Calculated properties

CaRu<sub>2</sub>Ge<sub>2</sub> [P4/nmm] | r2SCAN | ρ: 7.16 g/cm³ | signed distance to the hull of all other phases (positive above): 59 meV/atom | cohesive energy of the solid: 4.99 eV/atom | density of states at the Fermi energy: 0.45 per eV per atom
Sr<sub>2</sub>HfZrO<sub>6</sub> [Fm-3m] | r²SCANh | heat of formation: -3.60 eV/atom
BaTm2O4 [P21/m] | PBE | average volume per atom: 17.8 Å^3/atom
LiAg<sub>2</sub>F<sub>4</sub> [C2/c] | r2SCAN | average volume per atom: 13.8 Å^3/atom
Cr<sub>2</sub>O<sub>3</sub> [R-3c] | r²SCAN+rVV10 | ρ: 5.28 g/cm³ | cohesive energy of the solid: 5.70 eV/atom [measured: density 5.23 g/cm³, cohesive energy 2680.4 kJ/mol (298.15 K, atomisation enthalpy at 298 K)]
Li<sub>5</sub>Al<sub>2</sub>Cr<sub>3</sub>O<sub>10</sub> [P-1] | PBE | total magnetic moment per atom: 0.15 μB per atom
Na<sub>2</sub>ZnH<sub>4</sub> [I-4] | r2SCAN | G: 5.1 GPa | tensile modulus: 14 GPa
LiGdBi [Pnma] | HSE06 | calculated electronic band gap: 0.00 eV